1. cassiterite (SnO2), In–Sb defect pair (In_Sn–Sb_Sn), charge +1, spin 1/2, about Cs symmetry, nucleus: Sn with 6 O at 1.99 to 2.15 Å, 2.15 Å from the atom with the most spin: DD-PBE0 on HSE06 geometries (remark: the isotropic part lacks core polarization) isotropic ¹¹⁹Sn hyperfine coupling constant A_iso 115 MHz, anisotropic ¹¹⁹Sn hyperfine coupling constant b (A∥ = a + 2b) 4.47 MHz